First-principles data

Calculations on amorphous B70Si22Na8 oxide with r2SCAN (remark: a learned potential made the glass) yield a static k value of 4.209.

Calculations on a-Hf0.48Zr0.31Ta0.11Al0.1O2.005 with r2SCAN (remark: a learned potential made the glass) yield a static k value of 18.138.

With r2SCAN, we obtain for amorphous silicon yttrium oxynitride (Y/(Si+Y) = 0.1, N/(N+O) = 0.63) (remark: a learned potential made the glass) a static k value of 7.755.

Calculations on amorphous Zr39Te61 oxide with r2SCAN (remark: a learned potential made the glass) yield a static k value of 17.557.

Calculations on a-Sn0.77Zn0.23Ox with r2SCAN (remark: a learned potential made the glass) yield a static k value of 14.679.

With r2SCAN, we obtain for amorphous In27Zn27Al25Sn21 oxide (remark: a learned potential made the glass) a static k value of 12.701.

Calculations on a-Al0.54Hf0.37Y0.09O1.685 with r2SCAN (remark: a learned potential made the glass) yield a static k value of 13.843.

Calculations on a-Sn0.74Hf0.26O2 with r2SCAN (remark: a learned potential made the glass) yield a static k value of 15.206.